Calculated properties

Q: What does hybrid DFT (HSE06) give for AgHg2InS4 (I-42m)?
A: The computed direct gap E_g,dir is 0.902 eV.

Q: What does rVV10 give for Sc₂SnSi₃O₁₁ (No. 1)?
A: The computed direct gap E_g,dir is 3.109 eV.

Task: estimate the CAM-B3LYP result for silver bismuth sulphide (No. 115) (on the lattice of AgInS2).
Answer: computed direct gap E_g,dir 3.278 eV

Q: What does hybrid DFT (HSE06) give for PbB₂SnO₆ (No. 148) (+3% uniaxial strain along [0001], other dimensions held)?
A: The computed direct gap E_g,dir is 5.559 eV.

Q: What does hybrid DFT (HSE06) give for HfTiSi2O8 (C222) (-0.75% uniaxial strain along [010])?
A: The computed direct gap E_g,dir is 4.050 eV.

Task: estimate the hybrid DFT (HSE06) result for PtSBr2 (P21/m) (+2% biaxial strain in the (100) plane, other dimensions held).
Answer: computed direct gap E_g,dir 2.253 eV

Task: estimate the SCAN0 result for CaBi₂O₆ (No. 162).
Answer: computed direct gap E_g,dir 3.730 eV

Task: estimate the vdW-DF2 result for Cd6S5Te (Cm) (remark: doubtful: the gap is so narrow that the bands may be crossed or inverted).
Answer: computed direct gap E_g,dir 0.067 eV